Simulation summary

| Crystal | Space group | System | Method | Result | experimental value |
|---|---|---|---|---|---|
| WMoCrC3 | Amm2, orthorhombic | - | DFT-r2SCAN | lattice constant a 2.770 Å; lattice constant b 2.857 Å; lattice constant c 14.73 Å; density 10.48 g/cm³; mean distance to the nearest neighbour 2.127 Å; mean distance from Cr to its 6 nearest neighbours 2.107 Å | - |
| InAl2As3 | Cc | Pb substituting for Al (site 1 of 2), 1 in 12 | DFT-r2SCAN | lattice constant a 7.169 Å; lattice constant b 12.44 Å; lattice constant c 7.168 Å; mean distance from the doped site to its 4 nearest neighbours 2.762 Å; change in volume per atom 2.523 % | - |
| HfNbZn2 | P4/mmm, tetragonal | - | DFT-r2SCAN | lattice constant a 4.135 Å; lattice constant c 3.917 Å | - |
| Hg5ZnS3Se3 | P3m1 | Cl substituting for S (site 3 of 3), 1 in 9 | DFT-r2SCAN | lattice constant a 4.228 Å; lattice constant c 21.01 Å; mean distance from the doped site to its 4 nearest neighbours 2.898 Å; change in volume per atom 1.824 % | - |
| NaGdSe2 | R-3m, rhombohedral | - | DFT-PBEsol | lattice constant a 4.132 Å; lattice constant c 20.62 Å | a = 4.166, c = 20.82 Å (NaFeO2 type) |
| Mg6In8Ga | R-3, rhombohedral | - | DFT-PBEsol | lattice constant a 8.187 Å; lattice constant c 18.23 Å | - |
| YPd3Al2 | P63/mmc, hexagonal | substitutional Zn on the Pd site (ZnPd) (4-fold site), substitution level 1/24 | DFT-r2SCAN | lattice constant a 4.329 Å; lattice constant c 12.70 Å; mean distance from the doped site to its 4 nearest neighbours 2.656 Å; change in volume per atom 0.122 % | - |
| Cs3K2AuBi2 | C2/m, monoclinic | - | DFT-r2SCAN | lattice constant a 10.96 Å; lattice constant b 6.329 Å; lattice constant c 10.64 Å; density 5.229 g/cm³; mean distance to the nearest neighbour 3.388 Å; mean distance from Au to its 2 nearest neighbours 2.763 Å | - |
| Ru4Zn2GaGe | P4/mmm | Al substituting for Ge, 1 in 4 | DFT-r2SCAN | lattice constant a 4.230 Å; lattice constant c 5.983 Å; mean distance from the doped site to its 8 nearest neighbours 2.616 Å; change in volume per atom 0.026 % | - |
| Ag4Zn2Ga5 | C2/m, monoclinic | - | DFT-r2SCAN | lattice constant a 19.61 Å; lattice constant b 2.950 Å; lattice constant c 6.497 Å; density 8.248 g/cm³; mean distance to the nearest neighbour 2.726 Å; β of the conventional cell 102.7 ° | - |
| CuFeI4 | C2, monoclinic | - | DFT-PBEsol | lattice constant a 8.484 Å; lattice constant b 11.28 Å; lattice constant c 6.005 Å | - |
| Cu | Fm-3m | Rh substituting for Cu, 1 in 27 | DFT-r2SCAN | lattice constant a 3.588 Å; mean distance from the doped site to its 12 nearest neighbours 2.560 Å; change in volume per atom 1.110 % | - |
| YAlSi | I41md | - | DFT-r2SCAN | lattice constant a 4.108 Å; lattice constant c 14.43 Å | - |
| La3ScSn12 | P4/mmm | - | DFT-r2SCAN | lattice constant a 4.777 Å; lattice constant c 18.79 Å | - |
| Cs2CdSnCl6 | Fm-3m, cubic | substitutional I on the Cl site (ICl), substitution level 1/18 | DFT-r2SCAN | lattice constant a 10.91 Å; mean distance from the doped site to its 2 nearest neighbours 3.004 Å; change in volume per atom 2.478 % | - |
| Y2C3N6 | P-1, triclinic | substitutional Rh on the Y site (RhY), substitution level 1/6 | DFT-r2SCAN | lattice constant a 3.662 Å; lattice constant b 5.191 Å; lattice constant c 7.485 Å; change in volume per atom -2.697 % | - |
| Hf3Ti2C5 | Immm, orthorhombic | - | DFT-r2SCAN | lattice constant a 3.204 Å; lattice constant b 4.531 Å; lattice constant c 16.00 Å | - |
| V9Te8 | P1, triclinic | substitutional Mo on the vanadium site (Mo_V) (site 1 of 9), substitution level 1/18 | DFT-r2SCAN | lattice constant a 7.131 Å; lattice constant b 7.224 Å; lattice constant c 7.576 Å; mean distance from the doped site to its 8 nearest neighbours 2.726 Å; change in volume per atom 0.344 % | - |
| BaCaSn2O6 | Pmn21, orthorhombic | - | DFT-PBEsol | lattice constant a 8.060 Å; lattice constant b 5.783 Å; lattice constant c 5.708 Å | - |
| Hf6MoAl | C2/m, monoclinic | - | DFT-r2SCAN | lattice constant a 6.458 Å; lattice constant b 6.458 Å; lattice constant c 8.459 Å | - |
| Sb4SeTe5 | R3m, rhombohedral | substitutional Ge on the Sb site (GeSb) (site 2 of 4), substitution level 1/16 | r²SCAN+D3(BJ) | lattice constant a 4.208 Å; lattice constant c 60.95 Å; mean distance from the doped site to its 6 nearest neighbours 2.947 Å; change in volume per atom -1.703 % | - |
| NiTeO4 | P21/c, monoclinic | substitutional N on the O site (NO) (next to 2 Ni and 1 Te), substitution level 1/24 | DFT-r2SCAN | lattice constant a 5.531 Å; lattice constant b 4.658 Å; lattice constant c 5.577 Å; mean distance from the doped site to its 3 nearest neighbours 1.964 Å; change in volume per atom 0.308 % | - |
| In3Ga5P7As | Pmm2, orthorhombic | substitutional Zn on the Ga site (ZnGa) (site 4 of 5), substitution level 1/10 | DFT-r2SCAN | lattice constant a 3.950 Å; lattice constant b 3.979 Å; lattice constant c 22.88 Å; mean distance from the doped site to its 4 nearest neighbours 2.400 Å; change in volume per atom -0.260 % | - |
| HfW3N2 | P4mm, tetragonal | substitutional O on the N site (ON) (next to 4 Hf and 2 W), substitution level 1/8 | DFT-r2SCAN | lattice constant a 3.102 Å; lattice constant c 7.849 Å; mean distance from the doped site to its 6 nearest neighbours 2.267 Å; change in volume per atom 0.122 % | - |
| LN-type zinc metatitanate | - | substitutional Ta on the Ti site (TaTi), substitution level 1/14 | DFT-r2SCAN | lattice constant a 5.095 Å; lattice constant c 13.76 Å; mean distance from the doped site to its 3 nearest neighbours 1.921 Å; change in volume per atom 0.555 % | - |
| BaRh2Zn2 | I4/mmm, tetragonal | substitutional Sr on the Ba site (SrBa), substitution level 1/5 | DFT-r2SCAN | lattice constant a 4.504 Å; lattice constant c 9.945 Å; mean distance from the doped site to its 18 nearest neighbours 3.385 Å; change in volume per atom -1.408 % | - |
| U3Bi4 | I-43d, cubic | substitutional Sn on the Bi site (SnBi), 12.5% Sn-doped | DFT-PBEsol | lattice constant a 9.188 Å; mean distance from the doped site to its 9 nearest neighbours 3.256 Å; change in volume per atom -0.906 % | - |
| NaAgIn2Te4 | I-42m, tetragonal | substitutional Hg on the In site (HgIn), substitution level 1/8 | DFT-r2SCAN | lattice constant a 6.408 Å; lattice constant c 13.99 Å; mean distance from the doped site to its 4 nearest neighbours 2.839 Å; change in volume per atom -0.208 % | - |
| D0c Pt3Al | - | substitutional Sb on the Al site (SbAl), substitution level 1/8 | DFT-r2SCAN | lattice constant a 5.516 Å; lattice constant c 7.878 Å; mean distance from the doped site to its 12 nearest neighbours 2.822 Å; change in volume per atom 1.548 % | - |
| Hf3TiIn | Cmcm, orthorhombic | substitutional Ta on the Hf site (TaHf) (site 2 of 3), 16.7% Ta-doped | DFT-r2SCAN | lattice constant a 4.104 Å; lattice constant b 22.76 Å; lattice constant c 4.395 Å; mean distance from the doped site to its 12 nearest neighbours 3.046 Å; change in volume per atom -2.187 % | - |
| Ta5Se2 | I4/mmm, tetragonal | - | r²SCAN+D3(BJ) | lattice constant a 3.352 Å; lattice constant c 23.27 Å; density 13.50 g/cm³; mean distance to the nearest neighbour 2.747 Å; mean spacing of the layers 11.64 Å | - |
| NaPSe3 | C2/m, monoclinic | - | DFT-HSE06 | lattice constant a 11.76 Å; lattice constant b 8.145 Å; lattice constant c 6.896 Å; density 3.522 g/cm³; mean distance to the nearest neighbour 2.340 Å; β of the conventional cell 123.9 ° | - |